Calculated properties

Crystal & Space group & Method & Remark & Result \\
\hline
monoclinic Sr$_2$Sn$_4$Te$_5$S & #12 & revTPSS & - & hole eff. mass (directional harmonic avg.) 0.122 mₑ \\
trigonal RaPbSeO$_6$ & #149 & mTASK & doubtful & hole eff. mass (directional harmonic avg.) 4.370 mₑ \\
orthorhombic Na$_2$TlPO$_4$ & #44 & mTASK & - & hole eff. mass (directional harmonic avg.) 1.190 mₑ \\
Na2TlBiI4Br2 & P1 & PBEsol & - & hole eff. mass (directional harmonic avg.) 0.785 mₑ; G$_{VRH}$ 4.38 GPa; Young's modulus (Voigt–Reuss–Hill average) 11.90 GPa; ω$_{max}$(Γ) of the simulation cell 151.6 cm-1; ΔH$_{mix}$ relative to Na$_2$TlBiI$_6$ (R3) and Na$_2$TlBiBr$_6$ (R3) 6.212 meV atom⁻¹; VRH Poisson's ratio 0.359 \\
cubic In$_4$Sb$_3$P & #215 & mBJ & - & hole eff. mass (directional harmonic avg.) 0.080 mₑ \\
YSeF & P-6m2 & LAK & - & hole eff. mass (directional harmonic avg.) 0.577 mₑ \\
monoclinic NaAsS$_2$ & #9 & r2SCAN & doubtful & hole eff. mass (directional harmonic avg.) 1.074 mₑ \\
rhombohedral LaNaSeTe & #166 & r2SCAN & - & hole eff. mass (directional harmonic avg.) 1.411 mₑ \\
trigonal RbLiZrF$_6$ & #149 & PBEsol & doubtful & hole eff. mass (directional harmonic avg.) 5.878 mₑ \\
orthorhombic CaAg$_2$GeS$_4$ & #23 & MS0 & - & hole eff. mass (directional harmonic avg.) 0.430 mₑ \\
trigonal Mg$_3$Cd$_3$SeTe$_5$ & #156 & vdW-DF2 & - & hole eff. mass (directional harmonic avg.) 0.267 mₑ \\
monoclinic PBiO$_5$ & #15 & r2SCAN & - & hole eff. mass (directional harmonic avg.) 2.315 mₑ \\